Simulation summary

| compound | symmetry | case | theory | remark | surface energy per unit area [J m⁻²] |
|---|---|---|---|---|---|
| Sr2RuTaO6 | P2_1/c | (100) slab | DFT-r2SCAN | - | 1.39 |
| NaLiBa3Ca5B6N12 | Cm | (110) slab | DFT-r2SCAN | may be polar | 1.05 |
| Nd8O9Se3 | P2_1/m | (001) slab | DFT-r2SCAN | - | 0.96 |
| Pt2Ge | P6_3/mmc | (10-13) slab | DFT-r2SCAN | perhaps lowered by a distortion | 1.26 |